Al₃N₈V₃ (No. 174), on the lattice of Ga3V3N8 / LDA / electronic DOS in a window of about ±0.4 eV centered on the Fermi energy 0.173 states/eV per atom
Mo₂Te₈TiV (No. 6) / PBEsol+SOC / electronic DOS in a window of about ±0.4 eV centered on the Fermi energy 0.527 states/eV per atom
AlMg₂Mn₃Te₈ (No. 166) / vdW-DF-cx / electronic DOS in a window of about ±0.4 eV centered on the Fermi energy 0.434 states/eV per atom / spin polarization near EF 34.05 % / largest on-site spin moment 3.709 μ_B
As₄SSe (No. 156) / rev-vdW-DF2 / electronic DOS in a window of about ±0.4 eV centered on the Fermi energy 0.387 states/eV per atom
C₂GeSi₉ (No. 6), +2% uniaxial strain along [100] / LDA / electronic DOS in a window of about ±0.4 eV centered on the Fermi energy 0.110 states/eV per atom
CGe₅Si₆ (No. 156), +1.6% biaxial strain in the (0001) plane / GFN1-xTB (tight binding) / electronic DOS in a window of about ±0.4 eV centered on the Fermi energy 0.099 states/eV per atom / strain energy 6.114 meV atom⁻¹ / average in-plane stress (tensile positive) 2.867 GPa
Se₈SnW₃ (No. 25) / GFN1-xTB (tight binding) / electronic DOS in a window of about ±0.4 eV centered on the Fermi energy 0.232 states/eV per atom
Cr₃Hf₂N₆Zr (No. 38), +1.5% shear strain between [010] and [100] / PBEsol / electronic DOS in a window of about ±0.4 eV centered on the Fermi energy 0.341 states/eV per atom / spin polarization near EF 6.15 % / largest on-site spin moment 2.548 μ_B / strain energy 0.953 meV atom⁻¹ / shear stress 2.014 GPa
N₆TiZr₅ (No. 12) / PBEsol / electronic DOS in a window of about ±0.4 eV centered on the Fermi energy 0.361 states/eV per atom
C₃CrTa₂ (No. 12), on the lattice of Ta2WC3 / PBEsol / electronic DOS in a window of about ±0.4 eV centered on the Fermi energy 0.377 states/eV per atom / spin polarization near EF 8.37 % / largest on-site spin moment 1.817 μ_B
CuInSe (No. 28) / r2SCAN / electronic DOS in a window of about ±0.4 eV centered on the Fermi energy 0.247 states/eV per atom
BaGePt (No. 198) / PBEsol / electronic DOS in a window of about ±0.4 eV centered on the Fermi energy 0.273 states/eV per atom
CoPtRuSi₆ (No. 156) / PBE / electronic DOS in a window of about ±0.4 eV centered on the Fermi energy 0.349 states/eV per atom
CGe₂Mn₂Y (No. 123), spins alternating (001) planes / RPBE / electronic DOS in a window of about ±0.4 eV centered on the Fermi energy 0.672 states/eV per atom / largest on-site spin moment 0.717 μ_B
TaNb2N3 (C2/m) / r2SCAN / electronic DOS in a window of about ±0.4 eV centered on the Fermi energy 0.363 states/eV per atom
CoSb2 (Pa-3) / PBE / electronic DOS in a window of about ±0.4 eV centered on the Fermi energy 0.858 states/eV per atom
Hf₂Ni₂Si₃Ta (No. 8), -1.6% biaxial strain in the (001) plane / PBE / electronic DOS in a window of about ±0.4 eV centered on the Fermi energy 0.431 states/eV per atom
hcp indium (No. 194) / revPBE / electronic DOS in a window of about ±0.4 eV centered on the Fermi energy 0.483 states/eV per atom
Mo₃Te₈W (No. 6), at 2 GPa / r2SCAN / electronic DOS in a window of about ±0.4 eV centered on the Fermi energy 0.309 states/eV per atom
Mn2NiPd (Pmmm), on the lattice of Mn2PtPd / PBE / electronic DOS in a window of about ±0.4 eV centered on the Fermi energy 0.635 states/eV per atom / largest on-site spin moment 3.690 μ_B
AlAs₆B₅ (No. 38) / PBE+D3(BJ) (remark: doubtful) / electronic DOS in a window of about ±0.4 eV centered on the Fermi energy 0.071 states/eV per atom
Al₆CoCu₄Ir (No. 10), at 12 GPa / PBE / electronic DOS in a window of about ±0.4 eV centered on the Fermi energy 0.330 states/eV per atom
tellurium (No. 12) / rev-vdW-DF2 (remark: doubtful: it relaxed to a cell whose proportions differ from the given one's by over 8%) / electronic DOS in a window of about ±0.4 eV centered on the Fermi energy 0.581 states/eV per atom
Al4Hf3C6 (R-3m) / PBE / electronic DOS in a window of about ±0.4 eV centered on the Fermi energy 0.139 states/eV per atom